Simulation summary

We ran r2SCAN meta-GGA on CaLaN₂Rh₂ (space group P4̄m2) and found that its principal EFG component Vzz at the Ca site is -0.14 ×10²¹ V/m², its EFG asymmetry parameter η at the Ca site is 0.00, its Ca quadrupolar coupling magnitude is 0.138 MHz, its highest nuclear quadrupole resonance frequency of calcium is 0.030 MHz, its principal EFG component Vzz at the La site is -5.98 ×10²¹ V/m² and its EFG asymmetry parameter η at the La site is 0.00.
When InKO₈W₂ (space group P3̄m1) is calculated with r2SCAN meta-GGA, the energy separation between the two highest valence bands is 0.00 eV.
We ran r2SCAN meta-GGA on Ge₂TiY₂ (space group P4/mbm) and found that its net magnetization is 0.00 μB/atom.
We ran r2SCAN+U on CrCs₂LiO₄ (space group Cc) and found that its hole eff. mass (25° from a) is 11 m0 and its mh* at 11° from [101] is 23 m0.
When Ba3Sr3Mo2N8 (space group P212121) is calculated with r2SCAN meta-GGA, the mean atomic volume is 19.7 Å3/atom.
When I₂RhTh₂ (space group C2/m) is calculated with r2SCAN+rVV10, the computed bandgap is 0.00 eV.
We ran r2SCAN meta-GGA on B₂InNb₄S (space group P6̄m2) and found that its mean atomic volume is 15.4 Å3/atom.
When O₃PbTi (space group P2₁/c) is calculated with r2SCAN shifted to the HSE06 gap, the RI (long-wavelength limit) is 2.28, the optical dielectric constant is 5.21, the refractive index at 589 nm is 2.40, the long-wavelength refractive-index anisotropy is 0.063, the birefringence Δn at 589 nm is 0.081 and the Abbe value is 14. When O3PbTi (P4mm) is measured, the refractive index is 2.668 (ceramic, at 633 nm) and the electronic permittivity is 6.25.
We ran HSE06 hybrid DFT on Ga₂Sb₂Sr (space group R3̄m) and found that its computed Eg (with SOC) is 0.00 eV.
We ran r2SCAN+rVV10 on RbTlZrBr6 (space group P-31c) and found that its principal EFG component Vzz at the Rb site is 1.77 ×10²¹ V/m², its EFG asymmetry parameter η at the Rb site is 0.00, its Rb quadrupolar coupling magnitude is 5.70 MHz, its highest nuclear quadrupole resonance frequency of rubidium is 2.85 MHz, its principal EFG component Vzz at the Tl site is 5.71 ×10²¹ V/m² and its EFG asymmetry parameter η at the Tl site is 0.00.
When Ag₂CaS₄Sn (space group I222) is calculated with r2SCAN shifted to the HSE06 gap, the computed optical absorption onset relative to Eg is 1.30 eV, the lowest photon energy with direct absorption coefficient α_dir ≥ 10 μm⁻¹ is 3.27 eV, the absorption coefficient at 589 nm from direct transitions is 0.057 per μm and the photovoltaic efficiency limit of a 0.5 μm film from direct optical transitions is 5.5 %.
We ran r2SCAN meta-GGA on Al₂Hf₂NiPd₃ (space group P3m1) and found that its mean atomic volume is 16.2 Å3/atom.
When CaMg2ZnF8 (space group Cmmm) is calculated with r2SCAN shifted to the HSE06 gap, the lowest photon energy with direct absorption coefficient α_dir ≥ 1 μm⁻¹ is 8.93 eV, the computed optical absorption onset relative to Eg is 0.76 eV, the lowest photon energy with direct absorption coefficient α_dir ≥ 10 μm⁻¹ is 9.60 eV, the absorption coefficient at 589 nm from direct transitions is 0.00 per μm and the photovoltaic efficiency limit of a 0.5 μm film from direct optical transitions is 0.0 %.
When Al₈HfMn₄ (space group I4/mmm) is calculated with r2SCAN meta-GGA, the site-resolved magnetic moment (Hf) is -0.27 μB and the site-resolved magnetic moment (Mn) is 2.60 μB.
When Hf3Au4Sn4 (space group I-42m) is calculated with r2SCAN meta-GGA, the number of 5p electrons per tin atom in filled states is 3.1 and the centroid of the occupied Sn 5p PDOS (E_VBM = 0) is -2.84 eV.
We ran r2SCAN+rVV10 on AcCs₄O₄ (space group C2/m) and found that its principal EFG component Vzz at the Ac site is -53.7 ×10²¹ V/m² and its EFG asymmetry parameter η at the Ac site is 0.94.
We ran r2SCAN meta-GGA on Al₃Cu₃Ti₂ (space group Pmmm) and found that its computed bandgap is 0.00 eV.
We ran r2SCAN meta-GGA on the 99Ru Mössbauer spectrum of Ta2RuPt (space group P4/mmm) and found that its ruthenium isomer shift referenced to metallic ruthenium is -0.08 mm/s, its electric quadrupole interaction parameter eQV_zz for ruthenium is 0.03 mm/s, its principal EFG component Vzz at the Ru site is 0.43 ×10²¹ V/m² and its EFG asymmetry parameter η at the Ru site is 0.00.
We ran r2SCAN meta-GGA on IrSSn (space group P2₁/c) and found that its bulk elastic modulus is 129 GPa.
When Ca₂LaN (space group P4/nmm) is calculated with r2SCAN+rVV10, the crystal density is 3.35 g/cc.
When BCo₆Nb₂ (space group Fm3̄m) is calculated with r2SCAN meta-GGA (remark: metallic, and in good metals electrons carry most of the heat), the bulk-to-shear modulus ratio is 2.09, the vl is 6.33 km/s, the S-wave velocity VS is 3.42 km/s, the Debye sound velocity vD is 3.82 km/s, the Debye temperature (ΘD) is 509 K and the minimal lattice thermal conductivity (k_min) is 1.5 W/(m K).
When SrPdCu2 (space group Pmmn) is calculated with r2SCAN meta-GGA, the principal EFG component Vzz at the Sr site is -5.25 ×10²¹ V/m², the EFG asymmetry parameter η at the Sr site is 0.80, the Sr quadrupolar coupling magnitude is 38.7 MHz, the highest nuclear quadrupole resonance frequency of strontium is 6.11 MHz, the principal EFG component Vzz at the Pd site is 5.39 ×10²¹ V/m² and the EFG asymmetry parameter η at the Pd site is 0.10.
When NbNi2TeSe2 (space group P21/m) is calculated with r2SCAN+rVV10, the unscreened free-electron (Drude) plasma energy is 1.92 eV, the lowest unscreened intraband plasma energy over electric-field directions is 1.20 eV, the energy of the lowest-lying plasmon is 19.08 eV, the absorptance averaged over the solar spectrum in the opaque limit is 59 %, the visible light transmittance of a 10 nm film is 32 % and the hyperbolic window width is 0.00 eV.
When MgZn2-type Au₂K is calculated with r2SCAN meta-GGA, the average atomic basin volume of potassium from Bader analysis is 18.2 Å3 and the average atomic basin volume of gold from Bader analysis is 25.1 Å3.
When CuLi₂Sn₂ (space group I4₁/amd) is calculated with r2SCAN meta-GGA, the average atomic basin volume of lithium from Bader analysis is 3.7 Å3, the average atomic basin volume of copper from Bader analysis is 20.5 Å3 and the average atomic basin volume of tin from Bader analysis is 33.1 Å3.
We ran r2SCAN meta-GGA on CaO₆PtSb (space group P3̄1c) and found that its Drude plasma frequency is 1.20 eV, its Fermi-surface rms average of vF is 1.20 ×10⁵ m/s, its electrical resistivity times electron MFP is 43.6 ×10⁻¹⁶ Ω m², its minimum plasma energy ħω_p is 1.18 eV, its highest plasma frequency ωp in any direction is 1.21 eV and its electrical resistivity times electron mean free path (ρ·λ) for transport along the best axis is 42.9 ×10⁻¹⁶ Ω m².
When Ag₂CuMg (space group I4̄m2) is calculated with r2SCAN meta-GGA, the ρλ figure of merit along the worst transport axis is 8.97 ×10⁻¹⁶ Ω m².
We ran r2SCAN shifted to the HSE06 gap on AgCl₄CuLi (space group Imma) and found that its computed optical absorption onset relative to Eg is 0.15 eV, its lowest photon energy with direct absorption coefficient α_dir ≥ 10 μm⁻¹ is 2.40 eV, its absorption coefficient at 589 nm from direct transitions is 1.3 per μm and its photovoltaic efficiency limit of a 0.5 μm film from direct optical transitions is 20.0 %.
We ran r2SCAN meta-GGA on P₄PdSr₃ (space group Immm) and found that its mean Bader effective charge QB of Sr is 1.42 e, its mean Bader effective charge QB of Pd is -0.24 e and its mean Bader effective charge QB of P is -1.01 e.
When BIrMg (space group P6̄m2) is calculated with r2SCAN meta-GGA, the 400–700 nm absorption cross section per volume of a sphere in water in the small-particle limit is 33 μm²/μm³ and the 700–1350 nm absorption cross section per volume of a sphere in water in the small-particle limit is 3.4 μm²/μm³.
We ran r2SCAN + spin-orbit coupling on C3H12F3N (space group Pnma) and found that its band gap Eg including spin-orbit coupling (r2SCAN) is 8.20 eV.
When CuF₈H₂Sr (space group P1̄) is calculated with r2SCAN shifted to the HSE06 gap, the computed optical absorption onset relative to Eg is 0.04 eV, the lowest photon energy with direct absorption coefficient α_dir ≥ 10 μm⁻¹ is 3.41 eV, the absorption coefficient at 589 nm from direct transitions is 0.00 per μm and the photovoltaic efficiency limit of a 0.5 μm film from direct optical transitions is 4.5 %.